Simulation summary

Task: estimate the WC result for Pb$_{4}$Sn$_{2}$Te$_{3}$Se$_{3}$ in C2/m, No. 12 (remark: doubtful: it includes the strain energy of another functional's geometry).
Answer: ΔH$_{f}$ -0.45 eV/atom

Q: What does rVV10 give for an isolated sheet of orthorhombic silicon diarsenide (layer count 1)?
A: The VBM depth below vacuum is 5.30 eV.

Task: estimate the DFT (PBEsol) result for a neutral native Cd interstitial in Cd$_{3}$SSe$_{2}$ in P6$_{3}$mc, No. 186 (48-atom supercell, referenced to the pure elements) (remark: doubtful).
Answer: defect formation enthalpy ΔH$_{f}$ 1.71 eV

Q: What does DFT (PBEsol) give for a C dopant on a N site (site 1 of 5) in ordered Hf$_{0.75}$Ti$_{0.25}$N in C2/m, No. 12 (substitution level 1/24)?
A: The electronic density of states near the Fermi level (within about 0.4 eV) is 0.346 states/eV per atom.

Q: What does GAM give for a neutral Na vacancy (4-fold site) in Na2HOBr in P21/m (30-atom cell, from the pure elements) (remark: doubtful: it includes the strain energy of another functional's geometry)?
A: The defect formation enthalpy ΔH$_{f}$ is 3.45 eV.

Task: estimate the DFT (PBEsol) result for ZnVO$_{3}$ in Cmcm, No. 63 (remark: doubtful).
Answer: hole conductivity effective mass (directional harmonic mean) 8.358 m_0

Q: What does r2SCAN meta-GGA give for a Ni dopant on a Mg site (site 2 of 2) in magnesium orthosilicate in P$\bar{3}$m1, No. 164 (substitution level 1/12)?
A: The total spin magnetic moment of the cell is 2 μ_B and the highest spin moment of any atom is 1.668 μ_B.

Task: estimate the r2SCANh result for InGa$_{2}$P$_{3}$ in P3m1, No. 156.
Answer: calculated maximum bandgap in the neighbourhood of the Fermi energy 1.871 eV and calculated HOMO-LUMO energy gap ΔE$_{HL}$ 1.871 eV

Q: What does MACE-MPA-0 (machine-learned potential) give for a Co dopant on a W site in tungsten diphosphide in Cmc2$_{1}$, No. 36 (substitution level 1/12)?
A: The ΔE$_{sub}$ is 1.17 eV.

Task: estimate the DFT-LDA result for Pb$_{2}$Sn$_{2}$SeTe$_{3}$ in R3m, No. 160.
Answer: C13 32.95 GPa, C33 59.90 GPa, C44 39.88 GPa and Poisson's ratio (Hill) 0.247

Q: What does r2SCAN meta-GGA give for a neutral missing In atom (site 3 of 5) in Ag$_{3}$In$_{5}$ in Pmm2, No. 25 (cell size N$_{atoms}$ = 32)?
A: The electronic density of states near the Fermi level (within about 0.4 eV) is 0.365 states/eV per atom.

Task: estimate the HSE06 hybrid DFT result for an As dopant on a Ge site (site 4 of 5) in SnGe$_{5}$ in P6$_{3}$mc, No. 186 (substitution level 1/40).
Answer: calculated HOMO-LUMO energy gap ΔE$_{HL}$ 0.000 eV